Simulation summary

When the (0001) surface of AcAt3 (P63/m) (7.4 Å film) is calculated with PBEsol, the electron affinity (EA) is 3.45 eV.

We ran HISS on the (100) surface of ZrS2 (P21/m) (14.4 Å film) and found that its electron affinity (EA) is 4.61 eV.

When the (110) facet of orthorhombic Rb2PdF3Br (Amm2, No. 38) (slab thickness = 5.4 Å) is calculated with r2SCAN (remark: doubtful: the cells may differ in a second way, such as a distortion that only some of them made, so their differences needn't come from the stated change), the electron affinity (EA) is 3.38 eV.

When a free-standing 2D crystal of monoclinic WSTe (Pm, No. 6) (1 layer thick) is calculated with HSE06+D3, the electron affinity (EA) is 3.50 eV.